Computed values

ωB97X-D3(BJ) gives the gas-phase oxidative addition Rh(EtCp) + NH3 → RhH(EtCp)(NH2) an activation entropy at 298 K and 1 bar (from separated reactants, triplet path) of -148.7 J/(mol K) and a zero-point contribution to the activation enthalpy (from separated reactants, triplet path) of -5.7 kJ/mol.
optB88-vdW//rev-vdW-DF2 predicts that the reaction 3 Mo(CO)6(g) + 2 SiH2I2(g) → Mo3Si(s) + SiI4(g) + 18 CO(g) + 2 H2(g) (remark: this method missed its lab check, putting depositions too far uphill) has an electronic reaction energy of 13.99 eV, a reaction free energy with each gas at 1 bar (200 °C) of 2.38 eV, a reaction free energy with each gas at 1 bar (300 °C) of 0.18 eV and a reaction free energy with each gas at 1 bar (400 °C) of -1.99 eV.
rev-vdW-DF2//r²SCAN+rVV10 predicts that MoO2Cl2 adsorbed on fluorinated rutile SnO2(110) with 4.7 terminal and 4.7 bridging F per nm² (coverage 0.78 per nm², reacted: MoO2FCl2 (with F from the surface, on F and Sn)) (remark: not checked against measurements; depends on the slab's thickness; other products may be lower) has a reactive adsorption energy from the gas (negative if exothermic) of -0.58 eV.
r²SCAN-D4 on a saddle from the learned potential OrbMol-v2 predicts that gas-phase ligand exchange between Co(acac)2 and AlH3 to give CoH(acac) and AlH2(acac) (acac: acetylacetonate) (remark: not checked against measurements; DFT didn't confirm this saddle) has a transition-state electronic energy relative to the separated reactants (quartet path, step 1 of 2) of -94.9 kJ/mol.
PBEsol on HSE06 geometries gives Ga on Si's site next to Sn on Si's site in diamond cubic Si (space group Fd-3m) (charge 0, spin 1/2, about C3v symmetry, nucleus: Si with 3 Si at 2.34 to 2.36 Å and 1 Ga at 2.36 Å, 3.94 Å from the atom with the most spin, mean of 3 alike) (remark: probably depends on the cell's size) a net spin on the atom (in its Voronoi cell) of 0.020 electrons.
harmonic transition-state theory on optB88-vdW//rev-vdW-DF2 gives the reaction CHNH2* → CNH2* + H* on Si-terminated MnP-type RhSi(011) (axes b < a < c) (remark: the same calculation in rev-vdW-DF2 missed its lab check on barriers) a log10 of the forward rate constant in s⁻¹ (200 °C) of -1.6, a log10 of the forward rate constant in s⁻¹ (300 °C) of 0.9, a log10 of the forward rate constant in s⁻¹ (400 °C) of 2.6 and a log10 of the backward rate constant in s⁻¹ (300 °C, per site at unit coverages) of 5.2.
r²SCAN+rVV10 predicts that a CuInP2S6-type monolayer of CuInP2Se6 (second-lowest form kept from a search in a 1×2 cell, on the polar form's lattice, space group P21) (remark: not checked against measurements; only roughly relaxed, and may have returned to the polar or another known form) has an energy relative to the polar form of 40 meV per 10-atom cell, a magnitude of the electrostatic potential step across it of 0.000 V and a thickness between its outer atomic planes of 3.95 Å.
r²SCAN+rVV10 predicts that wurtzite AlN alloyed with B at 4.17% of the cation sites (zero pressure, single Al46B2N48 SQS realization, lowest switching path found with all atoms free to move independently, 48 f.u.) (remark: not checked against measurements) has a switching barrier of 87.0 meV per formula unit.